- Pnma SrZrO3(001) on F-43m InAs(110): r2SCAN+rVV10 with HSE06 band edges VBO (SrZrO₃ relative to InAs) -3.57 eV, CBO (SrZrO₃ relative to InAs) 1.44 eV
- Cu₂CdGeTe₄(001) on a CsPbCl₃(100) substrate: r2SCAN+rVV10 with HSE06 band edges VBO (Cu₂CdGeTe₄ relative to CsPbCl₃) 0.70 eV